First-principles data

* BaMn3O38Ti18 (No. 2): HSE computed band gap 1.1 eV
* LaAg2TeO6 (P21/c): r²SCAN states at the Fermi level per eV per atom of its element (Ag 4d) 0.44, states at the Fermi level per eV per atom of its element (La 5d) 0.018, states at the Fermi level per eV per atom of its element (La 4f) 0.008, states at the Fermi level per eV per atom of its element (Te 5s) 0.001, states at the Fermi level per eV per atom of its element (Te 5p) 0.008, states at the Fermi level per eV per atom of its element (O 2p) 0.19